HISS run on Cu6In2N [Fm-3m, cubic], at the lattice parameters of Ni6In2N finished: near-Fermi-level density of states (DOS, window half-width ≈ 0.2 eV) = 0.333 states/eV per atom
DFT-LDA run on Na2HgTe2 [I4/mmm, tetragonal] finished: volume = 33.0 Å³ per atom